First-principles data

Within LAK on r2SCAN geometries, an O atom (bonded to 3 Ga; 3.05 Å from the defect) at an O vacancy holding one H (charge -1; as H on metal; the missing O was bonded to 3 Ga; nearest metals Ga at 1.8 Å, Ga at 1.8 Å, Ga at 2.0 Å, Ga at 3.3 Å and Ga at 3.6 Å) in amorphous In-Ga oxide (In:Ga = 1:5) (remark: such values missed their lab check; a learned potential made the glass; metals trap two of the electrons, and in HSE06 such forms are almost never as stable as charge +1) is found to have a ¹⁷O NMR quadrupolar coupling parameter C_Q of 6.41 MHz.
An O atom (of a hydroxyl; neighbours Ga at 2.10 Å (which has 5 O), In at 2.18 Å (5 O), In at 2.32 Å (6 O); H at 0.976 Å; 0.98 Å from the defect) at interstitial H (charge -1; as a hydroxyl; nearest metals Ga at 2.5 Å, Ga at 2.6 Å, In at 2.6 Å, Ga at 2.8 Å and In at 2.8 Å) in amorphous InGaO_x (In/Ga = 1/2) was studied in LAK on r2SCAN geometries (remark: such values missed their lab check; a learned potential made the glass; metals trap two of the electrons, and in HSE06 such forms are almost never as stable as charge +1; includes a lasting rearrangement of the glass), where its ¹⁷O NMR quadrupolar coupling parameter C_Q equals -6.00 MHz and its η_Q equals 0.29.
An O atom (bonded to 1 Ga and 3 Zn; 2.87 Å from the defect) at an O vacancy holding one H (charge +1; as H on metal; the missing O was bonded to 2 Ga and 1 Zn; nearest metals Ga at 1.8 Å, Zn at 2.1 Å, Ga at 2.8 Å, Zn at 2.9 Å and Ga at 3.2 Å) in amorphous GaZnO_x (Ga/Zn = 1/1) was studied in HSE06 on r2SCAN geometries (remark: such values missed their lab check; a learned potential made the glass; the sign means little, as η is near 1), where its ¹⁷O NMR quadrupolar coupling parameter C_Q equals -4.26 MHz.
Within r²SCAN, an O atom (bonded to 3 Ga; 3.88 Å from the defect) at an O vacancy (charge 0; the missing O was bonded to 4 Ga; nearest metals Ga at 1.2 Å, Ga at 1.7 Å, Ga at 2.2 Å, Ga at 2.5 Å and Ga at 3.5 Å) in am-Ga2O3 (remark: such values missed their lab check; a learned potential made the glass) is found to have a ¹⁷O NMR quadrupolar coupling parameter C_Q of 4.25 MHz and a η_Q of 0.61.
Within HSE06 on r2SCAN geometries, an O atom (bonded to 3 In and 1 Zn; 2.56 Å from the defect) at an O vacancy (charge +2; the missing O was bonded to 2 In and 1 Zn; nearest metals Zn at 2.1 Å, In at 2.5 Å, In at 2.5 Å, Zn at 2.6 Å and In at 3.4 Å) in amorphous InZnO_x (In/Zn = 5/1) (remark: such values missed their lab check; a learned potential made the glass; the sign means little, as η is near 1) is found to have a ¹⁷O NMR quadrupolar coupling parameter C_Q of 1.23 MHz.
An O atom (bonded to 2 Ga and 1 Zn; 3.23 Å from the defect) at an O vacancy (charge +2; the missing O was bonded to 2 Ga and 2 Zn; nearest metals Zn at 2.1 Å, Ga at 2.5 Å, Zn at 2.5 Å, Ga at 3.3 Å and Ga at 3.3 Å) in amorphous In-Ga-Zn oxide (In:Ga:Zn = 1:3:6) was studied in r²SCAN (remark: such values missed their lab check; a learned potential made the glass; includes a lasting rearrangement of the glass), where its ¹⁷O NMR quadrupolar coupling parameter C_Q equals 5.88 MHz and its η_Q equals 0.54.
Within HSE06 on r2SCAN geometries, an O atom (bonded to 3 In and 1 Zn; 3.86 Å from the defect) at an O vacancy holding two H (charge 0; as two H on metals; the missing O was bonded to 4 In; nearest metals In at 1.7 Å, In at 2.4 Å, In at 2.4 Å, In at 2.8 Å and Zn at 3.7 Å) in amorphous In-Zn oxide (In:Zn = 2:1) (remark: such values missed their lab check; a learned potential made the glass; includes a lasting rearrangement of the glass) is found to have a ¹⁷O NMR quadrupolar coupling parameter C_Q of 3.68 MHz.
An O atom (bonded to 3 In; to 4 In without the defect; 3.04 Å from the defect) at an O vacancy with one H 3.4 Å away (charge -1; as H on metal; the missing O was bonded to 3 In and 1 Zn; the metals nearest to the vacant site are Ga at 1.6 Å, In at 1.7 Å, In at 2.4 Å, Zn at 3.0 Å and In at 3.6 Å) in amorphous multicomponent oxide with In, Ga and Zn cations in a mole ratio of 2:1:1 was studied in HSE06 on r2SCAN geometries (remark: such values missed their lab check; a learned potential made the glass; metals trap two of the electrons, and in HSE06 such forms are almost never as stable as charge +1), where its ¹⁷O NMR quadrupolar coupling parameter C_Q equals -5.62 MHz.